We ran HSE06 on an N vacancy near the interface of Si3N4 on the polar faces of GaN (6.0 Å into the GaN from interface 2, the N face, (000-1), of GaN against Si3N4, at a site bonded to 4 Ga) (remark: one site in one model; this method missed its lab check) and found that its effective Hubbard correlation energy U of the defect at charge +2 is -0.04 eV, its effective Hubbard correlation energy U of the defect at charge +1 is 2.79 eV and its effective Hubbard correlation energy U of the defect at charge 0 is 0.10 eV.